We ran PBE on LaTcN2 [P4/mmm] and found that its crystallographic density D_x is 7.79 g/cm³, its signed distance to the hull of all other phases (positive above) is -160 meV atom⁻¹, its cohesive energy (E_coh) is 6.30 eV/atom and its density of states at the Fermi level is 0.40 per eV per atom. We ran r2SCAN on Li2HgSn [Fm-3m] and found that its crystallographic density D_x is 7.44 g/cm³, its signed distance to the hull of all other phases (positive above) is 21 meV atom⁻¹, its cohesive energy (E_coh) is 2.06 eV/atom and its density of states at the Fermi level is 0.30 per eV per atom. When LiSi2N3 [Cmc21] is calculated with BEEF-vdW, the crystallographic density D_x is 2.96 g/cm³. We ran r²SCAN+rVV10 on AgI [Cmcm] and found that its crystallographic density D_x is 6.40 g/cm³, its signed distance to the hull of all other phases (positive above) is 74 meV atom⁻¹ and its cohesive energy (E_coh) is 2.51 eV/atom. Experiment gives AgI (iodyrite, P63mc) a density of 5.68 g/cm³. Experiment gives AgI (phase not stated) a cohesive energy of 109 kcal/mol (four-coordinate structure). When CaIn2Sn2 [Cmmm] is calculated with PBE, the crystallographic density D_x is 6.19 g/cm³, the signed distance to the hull of all other phases (positive above) is 14 meV atom⁻¹, the cohesive energy (E_coh) is 2.86 eV/atom and the density of states at the Fermi level is 0.56 per eV per atom. We ran r2SCAN on ordered Zr0.25Ti0.75H [Cmmm] and found that its crystallographic density D_x is 4.62 g/cm³, its signed distance to the hull of all other phases (positive above) is 48 meV atom⁻¹, its cohesive energy (E_coh) is 4.05 eV/atom and its density of states at the Fermi level is 0.40 per eV per atom. When Th2TiOsIr2Al8 [Cmcm] is calculated with r2SCAN, the crystallographic density D_x is 8.86 g/cm³, the cohesive energy (E_coh) is 5.58 eV/atom and the density of states at the Fermi level is 0.227 per eV per atom. When PbFCl-type CaHBr is calculated with rev-vdW-DF2, the crystallographic density D_x is 3.47 g/cm³ and the signed distance to the hull of all other phases (positive above) is -40 meV atom⁻¹. When CaHBr (P4/nmm) is measured, the density is 3.41 g/cm³ (PbFCl type). We ran r2SCAN on InOI [Pmmn] and found that its crystallographic density D_x is 5.68 g/cm³, its signed distance to the hull of all other phases (positive above) is 35 meV atom⁻¹ and its cohesive energy (E_coh) is 3.44 eV/atom. We ran r²SCAN+rVV10 on GeSe [R-3m] and found that its crystallographic density D_x is 5.30 g/cm³ and its cohesive energy (E_coh) is 3.62 eV/atom. Measurements on GeSe (Pnma) find a density of 5.6 g/cm³ and a cohesive energy of 642 kJ/mol, or 3.33 eV per atom (heats of formation). When MgOsB4 [Pbam] is calculated with r2SCAN, the crystallographic density D_x is 7.54 g/cm³, the signed distance to the hull of all other phases (positive above) is 55 meV atom⁻¹, the cohesive energy (E_coh) is 5.96 eV/atom and the density of states at the Fermi level is 0.27 per eV per atom. We ran r2SCAN on Ba2BiO4 [I4/mmm] and found that its crystallographic density D_x is 7.08 g/cm³, its signed distance to the hull of all other phases (positive above) is 8 meV atom⁻¹, its cohesive energy (E_coh) is 4.76 eV/atom and its density of states at the Fermi level is 0.11 per eV per atom.